We ran rev-vdW-DF2 on solid Zn(C11H22N2PS2)2 (C11H22N2PS2 has SMILES CC(C)P([S-])(=NC(=S)N1CCCC1)C(C)C) (molecular solid, space group P21/c, 4 f.u. per primitive cell, ordered approximation to the disordered crystal) and found that its average Zn–S bond length is 2.336 Å, its closest intermolecular S···H contact is 2.65 Å, its shortest nonbonded H...H distance between molecules is 2.10 Å, its closest intermolecular C···H contact is 2.72 Å and its closest intermolecular Zn···C contact is 4.18 Å.